Formula, Case, Method, Remark, Segregation energy from a substitutional site in bulk RhAl (negative if bound) [eV]
Ta substituting for Al at the Σ3 (112)[1-10] symmetric tilt grain boundary in CsCl-type RhAl, "substituting on the most open Al site, one solute atom per 0.87 nm²", r2SCAN, not checked against measurements, -0.69